First-principles data

La4In4O11 [P1, no. 1], temperature: 900, bands: hse06, doping: 19; Boltzmann transport at a constant relaxation time (r2SCAN's bands fitted to HSE06's, with spin-orbit coupling); Seebeck coefficient with 10¹⁹ holes per cm³ at 900 K from the bands alone 436 μV/K; conductivity mass with 10¹⁹ holes per cm³ at 900 K 1.01 mₑ; complexity factor with 10¹⁹ holes per cm³ at 900 K 1.0; peak power factor with holes at 900 K for 10 fs 17.6 μW/(cm K²); peak power factor with holes at 900 K for 10 fs along the best axis 31.0 μW/(cm K²); ratio of the best axis's peak power factor with holes at 900 K to the worst axis's at that doping 268.0